Calculated properties

With r²SCAN, we obtain for ZrZn22 (Fd-3m) a colour CIELAB (L*) of 88, a colour CIELAB (a*) of 0.00, a colour CIELAB (b*) of -1 and a colour CIELAB (C*) of 1.
Calculations on SrLaTe2 (P-3m1) with r²SCAN+rVV10 yield a colour CIELAB (L*) of 43, a colour CIELAB (a*) of 6, a colour CIELAB (b*) of -11 and a colour CIELAB (C*) of 13.
With r²SCAN, we obtain for Hf4RuRh3 (I4/mmm) a colour CIELAB (L*) of 70, a colour CIELAB (a*) of 7, a colour CIELAB (b*) of 3 and a colour CIELAB (C*) of 8.
With r²SCAN+rVV10, we obtain for trigonal CaLa2Te3 (P-3m1) a colour CIELAB (L*) of 46, a colour CIELAB (a*) of 6, a colour CIELAB (b*) of -2 and a colour CIELAB (C*) of 7.
Calculations on trigonal Co2Al2Ge (P-3m1) with r²SCAN yield a colour CIELAB (L*) of 70, a colour CIELAB (a*) of 3, a colour CIELAB (b*) of 7 and a colour CIELAB (C*) of 8.
Calculations on tetragonal BaAgInGe2 (I-4m2) with r²SCAN yield a colour CIELAB (L*) of 76, a colour CIELAB (a*) of -2, a colour CIELAB (b*) of 0.00 and a colour CIELAB (C*) of 2.
With r²SCAN, we obtain for ScFeRu2C (P4/mmm) a colour CIELAB (L*) of 77, a colour CIELAB (a*) of -3, a colour CIELAB (b*) of 4 and a colour CIELAB (C*) of 5.
Calculations on La2AgZn2 (C2/m) with r²SCAN yield a colour CIELAB (L*) of 83, a colour CIELAB (a*) of -1, a colour CIELAB (b*) of 7 and a colour CIELAB (C*) of 7.
With r²SCAN+rVV10, we obtain for rhombohedral Y8Si3PTe4 (R-3m) a colour CIELAB (L*) of 66, a colour CIELAB (a*) of 2, a colour CIELAB (b*) of 4 and a colour CIELAB (C*) of 4.
Calculations on tetragonal La5Ru2Ir (I4/mcm) with r²SCAN yield a colour CIELAB (L*) of 82, a colour CIELAB (a*) of -2, a colour CIELAB (b*) of 3 and a colour CIELAB (C*) of 3.
Calculations on cubic Y4AlSe3 (Pm-3m) with r²SCAN yield a colour CIELAB (L*) of 65, a colour CIELAB (a*) of 3, a colour CIELAB (b*) of -1 and a colour CIELAB (C*) of 3.
With r²SCAN, we obtain for Sc5Mg2Rh2Ag (P4/mbm) a colour CIELAB (L*) of 77, a colour CIELAB (a*) of 3, a colour CIELAB (b*) of 5 and a colour CIELAB (C*) of 5.
Calculations on monoclinic Ir4Zn5Ga (C2/m) with r²SCAN yield a colour CIELAB (L*) of 80, a colour CIELAB (a*) of 1, a colour CIELAB (b*) of 6 and a colour CIELAB (C*) of 6.
With r²SCAN, we obtain for trigonal Sr3InTi2O9 (P-3m1) a colour CIELAB (L*) of 40, a colour CIELAB (a*) of -2, a colour CIELAB (b*) of -6 and a colour CIELAB (C*) of 6.
Calculations on monoclinic In2SnBi2 (C2/m) with r²SCAN+rVV10 yield a colour CIELAB (L*) of 89, a colour CIELAB (a*) of 0.00, a colour CIELAB (b*) of 1 and a colour CIELAB (C*) of 1.
With r²SCAN, we obtain for rhombohedral Sc4NiIrCu2 (R-3m) a colour CIELAB (L*) of 71, a colour CIELAB (a*) of -1, a colour CIELAB (b*) of 6 and a colour CIELAB (C*) of 6.